At the r2SCAN level, a two-dimensional crystal of MnC₂O₆ (No. 148) (1 layer) shows a net spin moment of 0.33 μB per atom.
According to PBEsol, the (110) surface of MoGeO4 (I41md) (6.8 Å film) has a net spin moment of 0.00 μB per atom.
At the PBEsol level, FeRu3Zn12 (Amm2) shows a net spin moment of 0.12 μB per atom.
At the PBEsol+SOC level, NiTa₂S₄ (No. 164) shows a net spin moment of 0.08 μB per atom.
According to PBEsol+SOC, Ni₂SiO₄ (No. 227) has a net spin moment of 0.57 μB per atom.
According to HSE06, OsBaF₆ (No. 148) has a net spin moment of 0.25 μB per atom.
At the WC level, a (110)-oriented AlFeCr₂ surface (No. 216) (8.0 Å film) (remark: doubtful) shows a net spin moment of 0.46 μB per atom.
According to HSE06, a (110)-oriented AlNiCoNb surface (No. 216) (4.2 Å film) has a net spin moment of 0.25 μB per atom.